At the r2SCAN+rVV10 level, Sn-doped tetragonal Hf$_{0.5}$Zr$_{0.5}$O$_{2}$ (P42/nmc) with 6.25% of the cation sites substituted (unstressed, disorder represented by a single Hf$_{15}$Zr$_{15}$Sn$_{2}$O$_{64}$ quasirandom cell) shows a mean Bader charge of Sn of 2.58 e, a mean Bader charge of Hf of 2.73 e, a mean Bader charge of Zr of 2.70 e and a mean Bader charge of O of -1.35 e.
At the optB88-vdW//rev-vdW-DF2 level, the reaction HMe-amd* → Me-amd* + H* on Si-terminated NiSi2(111) (HMe-amd: N,N'-dimethylacetamidine, Me-amd: N,N'-dimethylacetamidinate) (remark: not checked against measurements) shows a reaction energy (each species adsorbed separately) of -0.41 eV.
At the r2SCAN-D4//ωB97X-D3(BJ) level, the gas-phase EI fragmentation pathway BH$_{2}$F + e⁻ → BHF + H⁺ + 2e⁻ (remark: not checked against measurements) shows a thermochemical threshold energy at 0 K of 17.84 eV.
At the HSE06 on r2SCAN geometries level, a Zn atom (bonded to 4 O at 1.91 to 2.03 Å) in low-density amorphous InGaZnO$_{4}$ (5.53 g/cm³) (pristine, quenched model 7) (remark: such values missed their lab check; a learned potential made the glass; the sign means little, as η is near 1) shows a quadrupole coupling C_Q of ⁶⁷Zn of -22.7 MHz.
At the rev-vdW-DF2//r2SCAN+rVV10 level, the etch step (*Ge)2(*SiH)Ge(OH) + H2O(g) + H2O(g) → (*Ge)2Ge(OH)2 + *SiH2 + H2O(g) (H2O breaking the Ge-Si dimer bond, with a second H2O as the proton's relay) on 2×1-reconstructed Si$_{0.5}$Ge$_{0.5}$(100) surface, one H per dimer atom (lateral cell area of 1.22 nm²) (remark: not checked against measurements; one random arrangement of the alloy) shows a co-adsorption energy of both molecules before reaction (negative if bound) of -0.82 eV, a reaction energy (from the separated reactants to the separated products) of -0.30 eV, a reaction energy (from the separated reactants to the adsorbed products, before desorption) of -0.51 eV and a desorption energy of the gaseous product of 0.22 eV.
According to DFT (PBEsol), interstitial N at the metastable form of the Σ5 (310)[001] symmetric tilt grain boundary in θ-CuAl2 (1 solute atom per 0.91 nm²) (remark: not checked against measurements; a lower structure may exist) has a Rice-Wang change in the work of separation per solute atom (negative if embrittling) (solute at its most stable site on either fracture surface) of -0.07 eV.
At the ωB97M-V//ωB97X-D3(BJ) level, the gas-phase dissociative electron attachment e⁻ + ZnMe(OEt) → Zn(OEt)⁻ + CH3 (remark: not checked against measurements) shows a thermochemical threshold energy at 0 K of 1.54 eV.
According to rev-vdW-DF2, MoOCl$_{4}$ adsorbed on Mo(321) with an O precoverage of 10.8 nm⁻² (simulation cell of 1.11 nm² in the surface plane) (remark: this method missed its lab check on clean surfaces; the layer rearranges into a higher form than its reference, and a lower one may exist; it may split as it lands) has an adsorption energy (negative if bound) of -3.37 eV and a change in adsorption energy from the clean surface (positive if weaker) of 3.50 eV.
At the LAK on r2SCAN geometries level, the monoclinic β polymorph of Ga$_{2}$O$_{3}$ (C2/m) with Ga-site Ti doping (site fraction 4.17%, dopant density 1.6×10²¹/cm³) (ordered array of neutral impurities, 6 nearest-neighbor O, pure host's r2SCAN lattice, local symmetry C$_{s}$, spin-orbit coupling neglected) (remark: not checked against measurements; dopant states pin the Fermi level, so the carrier count is an estimate) shows a share of the conduction band edge on Ti of 9.5 % and a spin splitting of the conduction band edge (minority minus majority) of 0.028 eV.
According to RPBE//r2SCAN+rVV10, the etch step O2(g) → O (on 1 Ir) + O (on 3 Ir) (O2 breaking its O-O bond) on bare Ir(111) (1.02 nm² cell) (remark: not checked against measurements) has an adsorption energy before reaction (negative if bound) of -0.71 eV.
According to optB88-vdW//r2SCAN+rVV10, the reaction Si(nBu)(OH)3 → Si(nBu)(OH)2* + OH* (Si(nBu)(OH)3 = butyltrihydroxysilane) on bare W(110) slab (lateral cell area: 1.13 nm²) (remark: r2SCAN+rVV10 missed its lab check on barriers) has a transition-state energy (relative to the separated reactants) of -1.63 eV.
According to HSE06 hybrid DFT, an As dangling bond (backed by one Al, one Ga and one In) near the interface of Al2O3 on As-terminated In0.5Ga0.5As(001) (0.8 Å into the In0.5Ga0.5As from interface 2, the lower As-terminated (001) face of In0.5Ga0.5As against Al2O3) (remark: one site in one model; the defect moves or rebonds away from this site; this method failed its lab check on Si and SiC) has a transition level above valence band of In0.5Ga0.5As (+1/-1) of 0.44 eV.
At the HSE06 hybrid DFT level, F on Se's site in GeAsSe (Pnna) (remark: this method missed its lab check) shows a highest stable charge of 1 e and a lowest stable charge of -1 e.
At the r2SCAN+rVV10 level, a free-standing (101) slab of tetragonal (P42/nmc) HfO$_{2}$ with 6 cation layers (indexed on a 3.6 × 3.6 × 5.2 Å cell, bare, doped with 1 Ta for Hf and 1 N for O per 45 Å² cell, dopants in the outermost cation layer) (remark: not checked against measurements; the doped film is only metastable; the k-mesh can miss a band edge) shows an ionisation energy (face near the dopants) of 6.82 eV, an ionisation energy (far face) of 6.75 eV, an electron affinity (face near the dopants) of 2.81 eV, an electron affinity (far face) of 2.73 eV and a calculated band gap (counting any surface states) of 4.0 eV.
At the r2SCAN + T-matrix and Boltzmann transport level, the Co$_\text{Ga}$ defect in zinc-blende gallium(III) arsenide (F-43m, cubic) (1 × 10^20 defects per cm^3, each with charge -1 and 3 unpaired electrons, no phonon scattering by free carriers) (remark: this method missed its lab check on dopants that give free carriers; leaves out scattering by the defect's spin or reorientation; the change in the bonds probably reaches beyond the atoms calculated) shows a mean phonon-defect scattering rate from the mass change alone (0.5 THz) of 0.00026 ns⁻¹, a mean phonon-defect scattering rate from the mass change alone (1 THz) of 0.0051 ns⁻¹, a mean phonon-defect scattering rate from the mass change alone (1.5 THz) of 0.039 ns⁻¹, a mean phonon-defect scattering rate from the mass change alone (2 THz) of 0.30 ns⁻¹, a mean phonon-defect scattering rate from the mass change alone (3 THz) of 1.2 ns⁻¹ and a mean phonon-defect scattering rate from the mass change alone (4 THz) of 0.19 ns⁻¹.
According to RPBE//rev-vdW-DF2, SiH$_{3}$N(CH$_{3}$)$_{2}$* → SiH$_{2}$N(CH$_{3}$)$_{2}$* + H* on the Si-terminated Mo$_{5}$Si$_{3}$(110) surface (remark: not checked against measurements) has a reaction energy (each species adsorbed separately) of -0.73 eV.
According to HSE06 ΔSCF, an O atom (bonded to 2 Si at 1.57 to 1.81 Å with an angle of 153°; 0.0 Å from the defect's centre; 3.1 Å into the amorphous SiO2 from the interface) at an O dangling bond (backed by one Si) (charge -1; 3.1 Å into the amorphous SiO2 from the interface) in a stack of Si(001) with an overlayer of SiO$_{2}$ (model 4) (remark: atoms' shifts narrowly missed their lab check; one small model of the interface) has a core-level O 1s binding-energy shift (relative to the mean line inside the amorphous SiO2 without the defect) of -2.52 eV.
At the r2SCAN+rVV10 level, imidazole adsorbed on amorphous SiO2 with 2.1 OSiMe3 and 2.1 OH per nm² (molecular adsorbate, areal density 0.69 nm⁻²) (remark: distant slab atoms move, so it may depend on the cell's size; one small patch, and a learned potential made the glass; the surface is metastable, as it has a lower form) shows a net Bader charge on the adsorbate of 0.08 e and a vacuum level shift on adsorption of -0.38 eV.
At the r2SCAN meta-GGA level, a free-standing (111) nanofilm (thickness 4.01 nm) of Al$_{3}$Sc (scandium trialuminide) (Pm-3m, cubic) (number of atomic layers: 17, T: 300 K, transport axis: [1-21]) (remark: not checked against measurements) shows a ballistic conductance per width (Fermi level shifted by -0.2 eV) of 21.1 G₀/nm, a ballistic conductance per width (Fermi level shifted by -0.1 eV) of 20.9 G₀/nm, a ballistic conductance per width (Fermi level shifted by +0.1 eV) of 19.2 G₀/nm and a ballistic conductance per width (Fermi level shifted by +0.2 eV) of 18.6 G₀/nm.
According to HSE06 hybrid DFT, B$_\text{Si}$-B$_\text{Si}$ in 4H-silicon carbide (P6$_{3}$mc, hexagonal) (4H polytype, charge -1, spin 1/2, on the hexagonal site of Si and the hexagonal site of Si, about C1 symmetry, nucleus: C with 4 Si at 1.88 to 1.89 Å, 2.96 Å from the atom with the most spin) has a principal ¹³C hyperfine value (smallest in size) of 10.1 MHz, a principal ¹³C hyperfine value (middle in size) of 10.4 MHz, a principal ¹³C hyperfine value (largest in size) of 21.9 MHz and a core-polarization part of the isotropic ¹³C hyperfine coupling of -3.92 MHz.
At the BEEF-vdW on rev-vdW-DF2 geometries level, an ordered monolayer of the thiol C2H6S (R-SH → RS* + H*, R = ethyl, H* on a surface anion) on bare α-Al2O3(0001) (5.11 molecules per nm², 1 per cell) (remark: this kind of calculation missed its lab check; such changes were mostly too negative) shows a change in work function on coating (the step in the vacuum level, with no band bending) of 0.65 eV.
At the r2SCAN meta-GGA level, the 180° domain wall on (100) in polar orthorhombic (Pca21) ZrO$_{2}$ (with the tetragonal pattern kept and the polar layers in register) (remark: not checked against measurements) shows a wall energy of 189.6 mJ/m², a barrier for the whole wall to move one step (with oxygen staying in its cation tetrahedron) of 66.8 mJ/m² and a change in polarization across the wall (with oxygen staying in its cation tetrahedron) of 103.1 μC/cm².
According to r2SCAN meta-GGA, a dangling bond of Ge3≡Ge• type near the Ge(001)/GeO$_{2}$ interface (1.5 Å into the Ge from interface 2, total charge 0, reaction: Ge• + H2 → Ge-H + H) (remark: one path at one site in one model; the released atom ends up bonded, not free; not checked against measurements) has a forward barrier of 1.31 eV.
At the r2SCAN molecular dynamics level, the O recoil in HfO$_{2}$ (hafnium dioxide) (monoclinic baddeleyite structure, axes a < b < c, β = 99°, bonded to 4 Hf, 192-atom cell at 0 K, kicked along [0.17 -1 0.28], 30° from pointing at a bonded neighbour, on a line that passes 1.1 Å from the Hf atom 1.9 Å ahead) (remark: this method missed its lab check in oxides; from the kinematics of one head-on collision with a free atom) shows a minimum Xe ion energy to give the threshold recoil (for any lasting damage) of 88.3 eV and a minimum electron energy to give the threshold recoil (for any lasting damage) of 207 keV.
At the transition-state theory on r2SCAN+rVV10 level, the reaction pyridine → C5H4N* + H* (by C-H scission) on OH-terminated a-WO$_{3}$ (4.1 OH/nm²) as a model for tungsten native oxide (lateral cell area 1.46 nm², under 10 Pa of gas) (remark: this method missed its lab check on sticking probabilities; a lower path may exist; one patch of a glass that a learned potential made; the product can fall back, so it assumes a further step that takes 1 s; with estimated vibrations) shows a log10 of the net rate per site in s⁻¹, ignoring competing reactions (150 °C) of -19.5, a log10 of the net rate per site in s⁻¹, ignoring competing reactions (250 °C) of -17.8, a log10 of the net rate per site in s⁻¹, ignoring competing reactions (350 °C) of -16.9 and a log10 of the net rate per site in s⁻¹, ignoring competing reactions (450 °C) of -16.3.
At the ωB97X-D3(BJ) level, gaseous Ir(CO)3(NO)⁺ (doublet, cation of: tricarbonyl(nitrosyl)iridium) shows a largest C-Ir-N angle of 179 degrees.
According to r2SCAN with semicore states, an O atom (bonded to 3 In at 2.04 to 2.14 Å) in a-In–Ga–Zn–O with cation ratio In:Ga:Zn = 2:2:1 (pristine, quenched model 8) (remark: such values missed their lab check; a learned potential made the glass) has a quadrupole coupling C_Q of ¹⁷O of 5.03 MHz.
According to r2SCAN+rVV10, a shorted capacitor of tetragonal (P4mm) KNbO3 (001) between SrO-ended SrIrO3(001) electrodes (17 cation planes thick, ending in NbO2, cubic perovskite SrIrO3 strained to fit the film, abrupt single-domain model, planes counted from the interface that the polarization points away from) (remark: not checked against measurements) has an out-of-plane polar cation-anion offset in cation plane 13 of 0.09 Å, an out-of-plane polar cation-anion offset in cation plane 14 of 0.05 Å, an out-of-plane polar cation-anion offset in cation plane 15 of 0.06 Å, an out-of-plane polar cation-anion offset in cation plane 16 of 0.02 Å and an out-of-plane polar cation-anion offset in cation plane 17 of 0.00 Å.
According to PBEsol (partly with r2SCAN force constants) + T-matrix and Boltzmann transport, the Fe$_\text{C}$ defect in cubic diamond (carbon) (neutral charge state) (remark: the same calculation in r2SCAN missed its lab check; from a small supercell, whose images affect the defect strongly) has a threshold defect concentration (lowering the lattice thermal conductivity at 300 K by 10%) of 1.6e+18 cm⁻³ and a threshold defect concentration (lowering the lattice thermal conductivity at 300 K by 50%) of 2.6e+19 cm⁻³.
At the r2SCAN meta-GGA level, the 22° (-1 0 -5)/(1 0 2) asymmetric grain boundary in C54-TiSi$_{2}$ (with a the shortest axis and c the longest) shows an excess volume per area of 0.18 Å, a shortest Si-Si distance of 2.29 Å, a shortest Si-Ti distance of 2.40 Å and a shortest Ti-Ti distance of 2.85 Å.
According to LAK ΔSCF on r2SCAN geometries, an In atom (neighbours O at 2.12, 2.15, 2.15, 2.27 and 2.38 Å; H at 1.80 Å; nearest metal In at 3.30 Å; 1.8 Å from the defect) at interstitial H (charge -1; as H on metal; nearest metals In at 1.8 Å, In at 1.9 Å, Ga at 2.8 Å, Ga at 3.2 Å and In at 3.5 Å) in amorphous In-Ga mixed oxide with a molar In-to-Ga ratio of 3:1 (remark: not checked against measurements; a learned potential made the glass; usually not the lowest form at this charge; without the cell's charged background, about 0.2 eV higher per unit of positive charge) has a core-level In 3d binding-energy shift (relative to its element's mean in the defect-free film) of -0.24 eV.
According to DFT (PBEsol), charge-compensated Gd/Sc co-doped polar orthorhombic Hf$_{0.5}$Zr$_{0.5}$O$_{2}$ (Pca2_1) with Gd on 3.12% and Sc on 3.12% of cation sites and vacancies on 1.56% of O sites (stress-free, single Hf$_{15}$Zr$_{15}$GdScO$_{63}$ special quasirandom structure, collective polarization reversal through the nonpolar tetragonal intermediate) (remark: not checked against measurements) has a switching barrier of 40.2 meV per formula unit, an energy of the reversed state relative to the start, with the dopants left in place of 11.7 meV per formula unit and a spontaneous polarization (half the charge switched along c) of 49.1 μC/cm².